DFT results

DFT (r2SCAN) gives TiS2 (Pnma) a magnetic moment of 0.00 μB/atom.

DFT (PBEsol) predicts that ZrTaCo2 (P2_1/m) has a magnetic moment of 0.00 μB/atom.

DFT (r2SCAN) predicts that full-Heusler Rh2MnSi has a magnetic moment of 1.25 μB/atom.

r2SCAN+rVV10 predicts that Nb3As4 (Pnma) has a magnetic moment of 0.16 μB/atom.

DFT (r2SCAN) gives Ni2Ge (P6_3/mmc) a magnetic moment of 0.00 μB/atom.

DFT (r2SCAN) predicts that LaGaTcO5 (Pbam) has a magnetic moment of 0.00 μB/atom.

DFT (r2SCAN) predicts that Co4Pd6Pt4Be (I4/mmm) has a magnetic moment of 0.69 μB/atom.

DFT (r2SCAN) predicts that Hf4Fe7Co (P-62m) has a magnetic moment of 1.22 μB/atom.

HSEsol gives Fr2CuAlF6 (C2/m) a magnetic moment of 0.00 μB/atom.

DFT (PBEsol) predicts that NbCr2C2 (P-3m1) has a magnetic moment of 0.00 μB/atom.

DFT (r2SCAN) predicts that KTlHfTiTe4 (P2/m) has a magnetic moment of 0.01 μB/atom.

DFT (r2SCAN) gives BaAu3GaS4 (Pnna) a magnetic moment of 0.00 μB/atom.

DFT (r2SCAN) gives NaSbN2 (I-42d) a magnetic moment of 0.00 μB/atom.

r2SCAN+rVV10 predicts that Co2Sc2Se5 (P3m1) (remark: the magnetic order is undecided) has a magnetic moment of 0.00 μB/atom.

DFT (PBEsol) gives Mn2MoGe (Fm-3m) a magnetic moment of 0.00 μB/atom.

r2SCAN+U predicts that Sr3Co2RuO9 (C2) (remark: the magnetic order is undecided) has a magnetic moment of 0.00 μB/atom.